SnGeSi2O8 [Imm2, No. 44] | DFT-PBEsol | orientationally averaged effective hole mass (harmonic average) 1.317 m₀
2H-molybdenum ditelluride [P6_3/mmc, No. 194], neutral vacant tellurium site (Va_{Te}), 24-atom cell | rev-vdW-DF2 | avg. 1NN radial relaxation around the defect (+ outward, − inward) -0.082 Å | displacement d_max of the most displaced host atom 0.101 Å
NbSeTe [P6_3mc, No. 186], nanosheet, 2 layers | PBE+D3(BJ) (remark: doubtful) | vacuum work function 5.2 eV
cuprite cuprous oxide | DFT-PBE | cell parameter a 4.299 Å [expt.: a = 4.28 Å (cuprite)]
SiSn [F-43m], (110) surface, 8.6 Å film, hydrogen-capped | DFT-PBE | calculated E_g (direct) 1.260 eV
δ-gallium selenide, nanosheet, 3 layers | PBE+D4 | EA 4.0 eV [expt.: GaSe (phase not stated): electron affinity 3.35 eV]
GdAl2GaO6 [Cm] | DFT-PBEsol | magnetic moment 0.7 μ_B/atom
ZnHgSSe [Pmm2], Al substituting for Hg, 1 in 8 | DFT-r2SCAN | cell parameter a 4.043 Å | lattice parameter b 4.101 Å | length of lattice vector c 5.827 Å | mean dopant-site bond length (CN = 4) 2.360 Å | relative variation of the volume per atom -0.467 %